Calculated properties

When rhombohedral BTO is calculated with DFT-r2SCAN, the formation energy per atom is -3.41 eV per atom. Measurements on BaTiO3 (P4mm) find a formation enthalpy of -1659.8 kJ/mol (298 K).

We ran r2SCAN+rVV10 on RbFeBr4 (space group #88) and found that its formation energy per atom is -1.16 eV per atom.

We ran DFT-PBE on TbPtSi (space group Pnma) and found that its formation energy per atom is -1.18 eV per atom.

When La2C3 (space group I-43d) is calculated with DFT-PBE, the formation energy per atom is -0.17 eV per atom.

We ran r2SCAN+U+rVV10 on Tl2Mn3Cl8 (space group #166) and found that its formation energy per atom is -1.47 eV per atom.

We ran DFT-r2SCAN on cubic calcium hexafluorozirconate (space group #225) and found that its formation energy per atom is -4.11 eV per atom.

We ran r2SCAN+U on AcCoO3 (space group #221) and found that its formation energy per atom is -2.54 eV per atom.

We ran r2SCAN+rVV10 on LiVF3 (space group #43) and found that its formation energy per atom is -3.05 eV per atom.

We ran r2SCAN+U on K5Co3O8 (space group #1) and found that its formation energy per atom is -1.33 eV per atom.

We ran DFT-r2SCAN on Nb2Bi (space group #139) and found that its formation energy per atom is 0.05 eV per atom.

When germane (space group #166) is calculated with r2SCAN+rVV10, the formation energy per atom is 0.30 eV per atom.

We ran HSEsol on Ba2SrTeO6 (space group #12) and found that its formation energy per atom is -2.48 eV per atom.

We ran DFT-PBE on ErNi2Ge2 (space group I4/mmm) and found that its formation energy per atom is -0.67 eV per atom.

We ran DFT-r2SCAN on Sr2CmTaO6 (space group #4) and found that its formation energy per atom is -3.31 eV per atom.

We ran DFT-HSE06 on silver(I) tungstate (space group #8) and found that its formation energy per atom is -1.19 eV per atom. Experimentally, Ag2WO4 (phase not stated) has a formation enthalpy of -221.2 kcal/mol, or -1.37 eV/atom (298 K).

When KMn2FeS4 (space group P2/c) is calculated with DFT-r2SCAN, the formation energy per atom is -1.02 eV per atom.

When CsCaYCl6 (space group #149) is calculated with DFT-PBE, the formation energy per atom is -2.37 eV per atom.

We ran r2SCAN+D3 on Zr2OsPtSb2 (space group #31) and found that its formation energy per atom is -0.92 eV per atom.

We ran r2SCAN+U on strontium manganite (space group #166) and found that its formation energy per atom is -2.54 eV per atom.

When RuReO4 (space group C2/m) is calculated with DFT-r2SCAN, the formation energy per atom is -1.44 eV per atom.

We ran r2SCAN+rVV10 on K3Sn2O4F3 (space group #139) and found that its formation energy per atom is -2.35 eV per atom.

When FeRuO4 (space group #14) is calculated with r2SCAN+U, the formation energy per atom is -1.39 eV per atom.

When Rb2CuCoBr6 (space group I4/mmm) is calculated with r2SCAN+rVV10, the formation energy per atom is -1.11 eV per atom.

We ran DFT-r2SCAN on La5Sb3As (space group #193) and found that its formation energy per atom is -1.42 eV per atom.